Simulation summary

| compound | symmetry | system | method | remark | result |
|---|---|---|---|---|---|
| protolytic elimination of HF from WO(CH3O)2F2 + CH3OH to form WO(CH3O)3F in the gas phase | - | - | ωB97X-D3(BJ) | - | activation entropy at 298 K and 1 bar (from separated reactants, singlet path) -182.1 J/(mol K); zero-point contribution to the activation enthalpy (from separated reactants, singlet path) -2.3 kJ/mol |
| w-aluminium nitride | - | Sc-O pair (ScAl–ON), lowest-energy configuration for each charge state | r²SCAN | not checked against measurements | lowest principal value of the elastic dipole (positive if it expands the crystal) (charge 0) 7.8 eV; middle principal value of the elastic dipole (positive if it expands the crystal) (charge 0) 10.3 eV; highest principal value of the elastic dipole (positive if it expands the crystal) (charge 0) 12.2 eV |
| dissociation of aqueous [Ru(C2O4)(H2O)4] into H⁺ and [Ru(C2O4)(OH)(H2O)3]⁻ | - | ligand, in any protonation state: oxalate | r2SCAN-D4/SMD//B3LYP-D4 with no outer waters and a literature proton hydration energy | the same calculation in ωB97M-V/SMD missed its lab check; the method's mean absolute error on like measurements is 4.0 log units | pKa at 25 °C 11.6 |
| clean rutile TiO2(110) | - | ordered monolayer of the phosphonic acid C10H6F17O3P (R-PO(OH)2 → RPO3H* + H*, R = 1H,1H,2H,2H-perfluorodecyl, H* on a surface anion), surface density 2.09 molecules per nm², 2 in each cell | BEEF-vdW on rev-vdW-DF2 geometries | not checked against measurements; sensitive to the slab's thickness | reaction energy per molecule (from the uncoated surface and the gas, negative if favourable) -2.75 eV |
| amorphous oxide of In and Ga in the atomic ratio 1:1 | - | Ga atom (bonded to 4 O; to 5 O without the defect; 3.98 Å from the defect) at an O vacancy with one H 3.0 Å away (charge +1; as H on metal; the missing O was bonded to 2 In and 2 Ga; the metals nearest to the vacant site are In at 2.2 Å, Ga at 2.4 Å, Ga at 2.4 Å, In at 2.8 Å and Ga at 3.4 Å) | LAK on r2SCAN geometries | such values missed their lab check; a learned potential made the glass | quadrupole coupling C_Q of ⁷¹Ga -23.7 MHz |
| hafnium zirconate (HfZrO4) | Pc | Rh substitutional on Hf (RhHf), total magnetic moment 1 μB for q = -4 and 0 μB for q = -5, metastable configuration at q = -5 | DD-r2SCAN | it has rearranged away from the named sites; one charge is never the lowest (negative U); the host also self-traps holes; such values missed their lab check | vertical emission energy if radiative (hole capture at charge -5) 4.44 eV |
| gaseous RhOI2 | - | name: diiodooxorhodium | G0W0@ωB97X-D3(BJ)//ωB97X-D3(BJ) | not checked against measurements | binding energy of occupied level 7 (counted from the highest, with levels of like energy grouped) 11.0 eV; binding energy of occupied level 8 (counted from the highest, with levels of like energy grouped) 11.3 eV; binding energy of occupied level 9 (counted from the highest, with levels of like energy grouped) 11.4 eV; binding energy of occupied level 10 (counted from the highest, with levels of like energy grouped) 11.6 eV; binding energy of occupied level 11 (counted from the highest, with levels of like energy grouped) 11.9 eV; binding energy of occupied level 12 (counted from the highest, with levels of like energy grouped) 12.2 eV |
| cubic gold (Au) | Fm-3m | substitutional Al on the Au site at the 1/2⟨110⟩ 60° dislocation, slip vector 1/2⟨110⟩ on (111), line sense along ⟨110⟩, one defect per 8.7 Å of dislocation length | r2SCAN on PBEsol geometries | this method missed its lab check in other metals | binding energy to the dislocation (positive if they attract) 0.15 eV |
| polar orthorhombic (Pca21) ZrO2 with Al on 6.25% of the cation sites and Ta on 6.25% of the cation sites | - | (001) film at 0% biaxial strain, one quasi-random Zr28Al2Ta2O64 cell, uniform polarization reversal through the tetragonal structure | r2SCAN+rVV10 | this method missed its lab check; real films switch at far lower fields | intrinsic coercive field from the path's steepest slope (forward) 7.4 MV/cm; intrinsic coercive field from the path's steepest slope (backward) 8.4 MV/cm |
| bare cubic TaN(100), distorted | - | Cl atom (bonded to Mo, and to Ta of the surface; Cl-Mo 2.42 Å, Cl-surface Ta 2.40 Å) of intact adsorbed MoOCl4, coverage 0.65 per nm² | RPBE ΔSCF on r2SCAN+rVV10 geometries | not checked against measurements; the thin slab distorts; the surface is metastable, as it has a lower form; partly dissociated, with a bond stretched by over 18%; the slab is probably too thin, so it may be 0.4 eV off; at best metastable, as a reacted form is lower | core-level Cl 2p3/2 binding-energy shift (relative to Cl bonded to Mo in gaseous MoOCl4, after adding the adsorbate-free surface's work function) -3.14 eV |
| a-Si2N2O (1.7 NH2 nm⁻², 3.4 OH nm⁻², 3.4 NH nm⁻²) | - | etch step (*NH)(*O)Si(OH)2 + H2O(g) → (*O)Si(OH)3 + *NH2 (H2O breaking the Si-N back bond, with a neighbouring group of the surface as the proton's relay; once the site has reacted with 1 H2O), Si site, reactant r(Si-O) = 1.62, 1.63, 1.66 Å and r(Si-N) = 1.71 Å, rupture of the 1.71 Å bond, A_cell = 1.18 nm² | RPBE//r2SCAN+rVV10 | not checked against measurements; one patch of a glass that a learned potential made; one site of one small amorphous model; the surface is metastable, as it has a lower form | adsorption energy before reaction (negative if bound) -0.43 eV; reaction energy (from the separated reactants to the product, at the best site found) 1.24 eV |
| step RuF5* → RuF4* + F* on I-precovered CsCl-type RuSi(110) (Ru/Si termination, 4.1 I nm⁻²) | - | surface cell area 0.97 nm² | harmonic transition-state theory on rev-vdW-DF2 | this method missed its lab check on clean surfaces' barriers; the layer rearranges into a higher form than its reference, and a lower one may exist; no saddle, as the path falls straight to the products; may be too fast, as any rise to the separated fragments isn't counted | log10 of the reaction probability per collision from the gas (300 °C, if the layer doesn't block it) 0.0 |
| a single Mg adatom on bare GaN(10-10) | - | - | transition-state theory on PBEsol | the same calculation in r2SCAN+rVV10 missed its lab check on barriers; the adatom is metastable, as it's lower once it enters or rearranges the surface; the prefactor is assumed, and may be tenfold off | rate per path of hopping in the second easiest direction (25 °C) 9.5e-07 s⁻¹; rate per path of hopping in the second easiest direction (100 °C) 0.0072 s⁻¹; rate per path of hopping in the second easiest direction (250 °C) 210 s⁻¹; rate per path of hopping in the second easiest direction (400 °C) 65000 s⁻¹ |
| clean (111) surface of aluminum | - | Si atom (in Cl3Si; bonded to 3 Cl, and to Al of the surface) of the adsorbed product of the step SiCl4 → SiCl3* + Cl*, adsorbate coverage of 0.91 per nm² | RPBE ΔSCF on r2SCAN+rVV10 geometries | its lab check passed, but had no case like this; the product may have lower forms | core-level Si 2p3/2 binding energy (from the Fermi level, calibrated to one measured line) 101.46 eV |
| monoclinic HfO2(010) between TiN(001) electrodes | - | O atom (bonded to 3 Hf at 2.02 to 2.13 Å; 2.7 Å from the defect's centre; 4.5 Å into the monoclinic HfO2(010) from the electrode's outer plane) at interstitial C (2.1 Å into the monoclinic HfO2(010) from the electrode's outer plane) in a stack | PBEsol ΔSCF on r2SCAN geometries | atoms' shifts narrowly missed their lab check; one small model of the interface; the stack has a lower, rebuilt form; includes a wider rearrangement of the stack; atoms move off their sites; the oxide's binding energies are probably too high | core-level O 1s binding energy (from the Fermi level, calibrated to one measured line) 530.64 eV |
| amorphous mixed oxide of indium, gallium and zinc in the atomic proportions 1:4:1 | - | O atom (bonded to 1 In, 1 Ga and 1 Zn; 3.11 Å from the defect) at an O vacancy holding one H (charge +1; as H on metal; the missing O was bonded to 1 In, 1 Ga and 2 Zn; nearest metals Zn at 1.9 Å, Zn at 1.9 Å, In at 2.2 Å, Ga at 2.5 Å and Ga at 3.6 Å) | LAK on r2SCAN geometries | such values missed their lab check; a learned potential made the glass | quadrupole coupling C_Q of ¹⁷O 4.68 MHz |
| the aqueous cleavage of the Si-C bond of Si(OH)F2-CH3 (a cluster model of a low-k organosilicate) by HF with H3O⁺ | - | 3 further explicit waters, etchant at 1 mol/L, its parts already together, associative path | ωB97M-V/C-PCM//B3LYP-D4 | this method missed its lab check | Gibbs energy barrier at 25 °C (largest rise from the reactants or any minimum reached first) 156.9 kJ/mol; log10 of the Eyring rate per bond in s⁻¹ (25 °C, 1 mol/L of preassociated etchant) -14.7 |
| gaseous SnS2 | - | name: tin disulfide | binary-encounter-Bethe (BEB) theory on G0W0 levels//ωB97X-D3(BJ) | not checked against measurements | electron-impact ionization rate coefficient (Maxwellian electrons, kT = 2 eV) 6.2e-16 m³/s; electron-impact ionization rate coefficient (Maxwellian electrons, kT = 3 eV) 4.5e-15 m³/s; electron-impact ionization rate coefficient (Maxwellian electrons, kT = 5 eV) 2.5e-14 m³/s; electron-impact ionization rate coefficient (Maxwellian electrons, kT = 10 eV) 1.1e-13 m³/s |
| bare Si(100), with buckled dimers (p(2×2)) | - | C atom (bonded to 2 H, N and C) of intact adsorbed EtNH2, coverage 0.85 per nm² | r2SCAN ΔSCF on r2SCAN+rVV10 geometries | not checked against measurements | core-level C 1s binding-energy shift (relative to C bonded to 2 H, N and C in gaseous EtNH2) 0.18 eV; initial-state part of the C 1s shift (relative to C bonded to 2 H, N and C in gaseous EtNH2) 2.24 eV; final-state (screening) part of the C 1s shift (relative to C bonded to 2 H, N and C in gaseous EtNH2) -2.06 eV |
| sapphire (aluminum(III) oxide) | - | Sc substitutional on Al (ScAl), charge +1, spin 1/2, about C1 symmetry, nucleus: Al with 6 O at 1.82 to 2.01 Å, 2.01 Å from the atom with the most spin | r2SCAN on HSE06 geometries | - | quadrupole coupling eQVzz/h of ²⁷Al 3.57 MHz; net spin on the atom (in its Voronoi cell) -0.005 electrons |
| product complex (PC) for the silylation IrCl3(g) + SiHCl3(g) → Ir(SiCl3)Cl2(g) + HCl(g) | - | spin multiplicity 3 | PBE0-D3(BJ)//ωB97X-D3(BJ) | not checked against measurements; strong spin-orbit coupling is left out | enthalpy at 298 K relative to the separated reactants -114.5 kJ/mol |
| Ta_i in a-SiCN:H ([H] = 39 at.%) | - | average of the lowest-energy sites of the cells | DD-PBE0 on r2SCAN geometries | not checked against measurements; the glass is a bond-switching model; an electronic state is unsure | transition level above valence band (+3/+2) 1.11 eV |
| single Zn_Al defect 5.7 Å beneath the Al-terminated NiAl(100) surface | - | - | BEEF-vdW on rescaled rev-vdW-DF2 geometries | the same calculation in rev-vdW-DF2 missed its lab check on pure metals; the clean slab may be magnetic | substitution energy (Zn taken from solid Zn, Al returned to solid Al) 0.80 eV |
| the gas-phase protolysis SiF(OH)3 + H2O → Si(OH)4 + HF | - | - | PW6B95-D3(BJ)//ωB97X-D3(BJ) | the same calculation in ωB97M-V missed its lab check on activation energies | activation enthalpy at 298 K (from separated reactants, singlet path) 91.5 kJ/mol |
| CH3CH2OH(ads) → CH3CHOH(ads) + H(ads) on Me-amd-precovered (2.5 nm⁻²) Ir(111) | - | 1.61 nm² cell, Me-amd: N,N'-dimethylacetamidinate | harmonic transition-state theory on r2SCAN+rVV10//rev-vdW-DF2 | the same calculation in rev-vdW-DF2 missed its lab check on clean surfaces' barriers | log10 of the forward rate constant in s⁻¹ (200 °C) 5.8; log10 of the forward rate constant in s⁻¹ (300 °C) 7.0; log10 of the forward rate constant in s⁻¹ (400 °C) 7.8; log10 of the backward rate constant in s⁻¹ (300 °C, per site at unit coverages) 5.5 |
| (2×1)-reconstructed Si0.5Ge0.5(100) surface with each dimer atom terminated by one hydrogen atom | - | etch step (*Ge)SiH3 + *Ge-H → *Ge + *Ge + SiH4(g) (SiH4 leaving, with a neighbour's H; once the site has reacted with 2 H2), Si site, reactant r(Si-H) = 1.48, 1.48, 1.49 Å and r(Si-Ge) = 2.39 Å, rupture of the 2.39 Å bond, A_cell = 1.22 nm² | HSE06-D3(BJ)//r2SCAN+rVV10 | its k-points omit Γ, so the gap may be too wide; one random arrangement of the alloy | calculated gap of the thin slab with its surface states (before the step) 2.16 eV; highest occupied level of the slab (before the step, relative to vacuum) -5.30 eV; lowest unoccupied level of the slab (before the step, relative to vacuum) -3.14 eV; calculated gap of the thin slab with its surface states (at the transition state) 0.88 eV |
| diffusion of the interstitial B in bulk fluorite CoSi2 | - | - | RPBE | not checked against measurements; the defect's lowest form includes an antisite, and might come apart; a path might leave an antisite behind; some host atoms leave their sites in the lowest form | migration barrier 2.08 eV |
| a single W adatom on Nb(110) | - | - | r2SCAN+rVV10 | this method missed its lab check on metal adatoms | adsorption energy from the free atom (negative if bound) -5.928 eV |
| rutile GeO2 | P42/mnm | Al on Ge's site next to a vacancy of O, charge 0, spin 1/2, about C2v symmetry, nucleus: O with 3 Ge at 1.88 to 1.90 Å, 1.9 Å from the atom with the most spin, mean of 4 alike | HSE06 | this charge is never the stable one | principal ¹⁷O hyperfine value (smallest in size) -43.4 MHz; principal ¹⁷O hyperfine value (middle in size) -43.7 MHz; principal ¹⁷O hyperfine value (largest in size) -58.3 MHz; core-polarization part of the isotropic ¹⁷O hyperfine coupling 3.05 MHz |
| O vacancy plus N close to the interface between orthorhombic-phase HfO2(100) and amorphous SiO2 | - | offset 0.3 Å from interface no. 1 toward the interior of the orthorhombic HfO2 | HISS | one site in one model; a metastable level in HSE06; the same calculation in HSE06 missed its lab check | transition level above valence band of orthorhombic HfO2 (0/-1) 2.88 eV |
| Cl-covered Ge(110) | - | neutral Te atom on Ge's site, 1.36 nm² cell | r2SCAN+rVV10 | this method missed its lab check; includes the strain of a crowded layer; the dopant has lost some of that site's bonds | segregation energy from the sixth atomic layer to the second atomic layer (negative if favourable) -1.42 eV |
| reactant adduct in the vapor-phase protolysis step Sn(CH3)F3 + HF → SnF4 + CH4 | - | in the singlet electronic state | r2SCAN-D4//ωB97X-D3(BJ) | not checked against measurements | enthalpy at 298 K relative to the separated reactants -34.1 kJ/mol |